DFT results

With r2SCAN+rVV10, we obtain for the band of the symmetric Zr-C stretch of CH bonded to two C and Zr (mixed with the skeletal bend at Zr bonded to five C, two N and O; one mode per cell) at the reacting site after the step O-SiMe3* + ZrCp(NMe2)3 → O-Zr(C5H5)(NMe2)2* + SiMe3(NMe2) (earlier: SiMe3(NMe2) binds at O-H and loses NMe2 as HNMe2) on Q³ α-cristobalite SiO₂(101) surface (4.9 SiOH nm⁻²) (cell area 1.6 nm²) (remark: such values missed their lab check in r2SCAN+rVV10; the product may have lower forms; less sure, as it couples to atoms that were held) a harmonic wavenumber of 327 cm-1 and a harmonic wavenumber with D in place of H of 304 cm-1.